Calculated properties

Crystal & Symmetry & Theory & Convex hull distance ΔE_hull [meV/atom] & Cohesive energy of the solid [eV/atom] & Theoretical density [g/cm^3] & SOC-corrected formation energy [eV/atom] & Cohesive energy with SOC [eV/atom] \\
\hline
Li4TaNb3O12 & R3 & r2SCAN & 1 & 6.22 & 5.34 & -2.832 & 6.18 \\